Task: estimate the r²SCAN+rVV10 result for the reaction Mo(PhEt)2 → C16H19Mo* + H* (by C-H scission; Mo(PhEt)2 = bis(ethylbenzene)molybdenum) on bare Mo(110) (1.12 nm² cell) (remark: crowded by its periodic images).
Answer: dTS(C–H) of the bond cleaved in the reaction 1.47 Å, lower limit on the imaginary-mode wavenumber at the TS 814 cm^-1 and zero-point energy difference between the transition state and the separated reactants -0.38 eV

Task: estimate the r²SCAN on HSE06 geometries result for iron in an interstitial position (Fe_i) in beta-N4Si3 (charge +1, spin 3/2, about S6 symmetry, nucleus: Fe with 6 N at 2.44 Å, part of the defect and with the most spin) (remark: transition-metal guests' couplings missed their lab check; the orbital term is left out, and may be large).
Answer: isotropic hyperfine constant a of iron-57 -13.1 MHz and iron-57 axial hyperfine constant (A∥ − A_iso)/2 -0.42 MHz

Q: What does LAK on r²SCAN geometries give for a Ga atom (neighbours O at 1.83, 1.83, 1.88 and 1.89 Å; nearest metal In at 2.99 Å; 4.7 Å from the defect) at an O vacancy (charge +1; the missing O was bonded to 1 In and 2 Ga; nearest metals Ga at 1.7 Å, In at 2.7 Å, Ga at 2.9 Å, Ga at 3.0 Å and Zn at 3.1 Å) in non-crystalline In–Ga–Zn oxide with [In]:[Ga]:[Zn] = 1:2:1 (remark: not checked against measurements; a learned potential made the glass; the isotropic part lacks core polarization; this form is never the stable one in HSE06)?
A: The isotropic hyperfine parameter for ⁶⁹Ga is 51.7 MHz, the ⁶⁹Ga principal HFCC (smallest in magnitude) is 49.1 MHz, the ⁶⁹Ga hyperfine principal value (intermediate in magnitude) is 49.3 MHz and the ⁶⁹Ga HFC tensor principal value of greatest magnitude is 56.7 MHz.

Task: estimate the DFT-r2SCAN result for La on Al's site next to interstitial O in alpha-Al2O3 (R-3c) (charge +1, C1 symmetry).
Answer: O-O bond distance at the defect site 1.351 Å and total magnetic moment (spin contribution) 1 μB

Task: estimate the DFT-r2SCAN result for off-center F on Ni's site in NiSi2 (Fm-3m) (remark: not checked against measurements; the real crystal may never be dilute in its defects).
Answer: formation energy above that of the most favorable F site, at the Ni-rich extreme where the formation energy of a native defect falls to zero 1.60 eV, formation energy above that of the most favorable F site, at the Si-rich extreme where the formation energy of a native defect falls to zero 0.00 eV and relative formation energy of F (most stable site = 0) at chemical potentials midway between the two limits 0.48 eV

Task: estimate the DFT-PBEsol result for Al substituting for Cu at the metastable form of the coincidence interface of Al-terminated θ-CuAl2(001) with Ta-terminated WC-type TaN(0001) (one antisite atom per 1.08 nm², matched at 3:15 surface cells, rotated by 15°, TaN strained by 0.1% and -3.7%) (remark: the same calculation in r2SCAN missed its lab check; an idealized interface, with no sites tried inside the TaN; the clean interface may be only metastable; the fracture surfaces are metastable; a lower, rearranged form on a fracture surface isn't counted; the conductor would break within itself first).
Answer: per-antisite change in the ideal work of separation (Rice–Wang), TaN fracture surface, negative if embrittling 0.03 eV

Q: What does scalar-relativistic LDA give for an isolated neutral Be–Ag atom pair (lowest electronic state found, classical scattering by the repulsive part of the potential, by centre-of-mass energy) (remark: not checked against measurements)?
A: The momentum-transport cross section for collisions at 100 eV is 2.24 Å², the momentum-transport cross section for collisions at 300 eV is 1.25 Å², the momentum-transport cross section for collisions at 1000 eV is 0.553 Å² and the momentum-transport cross section for collisions at 3000 eV is 0.233 Å².

Q: What does r²SCAN+rVV10 give for free-standing rs-MgO(110) (bulk space group Fm-3m, thickness of 16 cation layers) (bare) (remark: this method missed its lab check)?
A: The interlayer relaxation between cation layers 7 and 8 relative to the bulk (numbered from the surface, averaged over both faces) is -0.1 % and the interlayer relaxation between cation layers 8 and 9 relative to the bulk (numbered from the surface, averaged over both faces) is 0.1 %.

Q: What does DFT-r2SCAN give for hydrogen in an interstitial position (H_i) in GaInO4Zn (P2/m, monoclinic) (Ga and Zn ordered in rows, charge +1, atom: Ga with 4 O at 1.85 to 1.88 Å, 3.6 Å from the defect)?
A: The net Bader charge on Ga in the ground state is 1.90 e and the Ga Bader charge variation ΔQ with respect to the perfect lattice is -0.03 e.

Q: What does transition-state theory on r²SCAN+rVV10 give for tetrakis(tert-butoxo)hafnium adsorbed on clean Ru(0001) surface (1.57 nm² cell, gas at 10 Pa)?
A: The log10 of the fractional coverage of physisorbed or chemisorbed intact molecules in equilibrium with the gas at 250 °C, not counting reactions is 0.0.

Task: estimate the DFT-r2SCAN result for an O atom (bonded to 3 Ga; 3.85 Å from the defect) at interstitial H (charge -1; as a hydroxyl; nearest metals Ga at 2.6 Å, Ga at 2.6 Å, Ga at 2.8 Å, Ga at 2.8 Å and Ga at 2.9 Å) in amorphous form of Ga2O3 (remark: not checked against measurements; a learned potential made the glass; metals trap two of the electrons, and in HSE06 such forms are almost never as stable as charge +1; without the cell's charged background, about 0.2 eV higher per unit of positive charge; with the core hole its sign may differ).
Answer: O 1s BE shift (initial state only) vs. mean O BE of the defect-free film 0.20 eV and initial-state ΔBE(O 1s) vs. the same atom without the defect 0.10 eV

Q: What does DFT-HSE06 give for As on Si's site next to B on Si's site in α-quartz SiO2 (P3221) (charge +1, spin 1/2, about C1 symmetry, nucleus: As with 4 O at 1.66 to 1.68 Å, part of the defect, 3.92 Å from the atom with the most spin) (remark: HSE06, which gave the structure, may spread the hole too far)?
A: The quadrupole coupling constant e²qQ/h of ⁷⁵As is -36.3 MHz, the EFG asymmetry parameter η is 0.61 and the Voronoi spin population of the atom is -0.001 electrons.